Computed values

bare TiN(100) surface, reaction Ru(tmm)(CO)3 → Ru(tmm)(CO)2* + CO* (Ru(tmm)(CO)3 = tricarbonyl(trimethylenemethane)ruthenium) at a full inhibitor layer of 1,2-ethanedithiol (bound by ethanedithiol → C2H5S2* + ½ H2; 3.4 per nm²), less one molecule per cell,, 1.78 nm² surface unit cell, gas-phase pressure of 10 Pa; transition-state theory on rev-vdW-DF2//r²SCAN+rVV10 (remark: not checked against measurements; from a constrained structure, not a true saddle; its electronic state is in doubt; the reference layer relaxed to a lower form; the top may be a constrained point on the way into the layer; with estimated vibrations); log10 of the rate constant of the reaction from the adsorbed state in s⁻¹ (250 °C) 0.3
amorphous HfO2 with 6.7 OH/nm², reaction O-H* + HfCpCl3 → O-Hf(C5H5)Cl2* + HCl (HfCpCl3 = trichloro(cyclopentadienyl)hafnium) at a full inhibitor layer of aniline (bound by aniline + OH* → C6H6N* + H2O; 4.2 per nm²), 1.19 nm² surface unit cell, gas-phase pressure of 10 Pa; transition-state theory on rev-vdW-DF2//r²SCAN+rVV10 (remark: not checked against measurements; a higher saddle may lie on the way; from a constrained structure, not a true saddle; one patch of a glass that a learned potential made; the products lie above the transition state; with estimated vibrations); log10 of the net rate per site in s⁻¹, ignoring competing reactions (150 °C) -28.6; log10 of the net rate per site in s⁻¹, ignoring competing reactions (250 °C) -23.7; log10 of the net rate per site in s⁻¹, ignoring competing reactions (350 °C) -20.3
a-TiO2 (4.1 OH nm⁻²) holding the O-Ru(C5H5)* left by the reaction of bis(cyclopentadienyl)ruthenium with O-H*, which releases cyclopentadiene, H2 adsorbed, 1.46 nm² surface unit cell, gas-phase pressure of 10 Pa; transition-state theory on r²SCAN+rVV10 (remark: not checked against measurements; includes a rearrangement of the surface; one patch of a glass that a learned potential made); log10 of the equilibrium fractional coverage by the intact molecule, ignoring reactions (250 °C) -7.3
hydroxylated wurtzite ZnO(0001) (5.6 bridging OH/nm²), reaction MoCl5 → MoCl3* + Cl* + Cl* (in which further bonds part too), 1.08 nm² surface unit cell, gas-phase pressure of 10 Pa; transition-state theory on r²SCAN+rVV10 (remark: this method missed its lab check on sticking probabilities; a lower path may exist; other bonds change too; the polar slab has an unscreened field); log10 of the reverse rate constant in s⁻¹ (250 °C) -2.2; log10 of the reaction probability per collision (250 °C) 0.0